Task: estimate the r2SCAN+rVV10 result for the (100) surface of NaSi (C2/c).
Answer: surface energy γ 0.33 J m-2